{"compound": "D022 titanium trialuminide", "system": "face: (1 1 2), rich: Al", "method": "r²SCAN", "surface energy of the most stable (112) termination in the Al-rich limit [J/m^2]": 1.20, "Φ of the (112) surface (lowest-energy termination, Al-rich limit) [eV]": 4.07}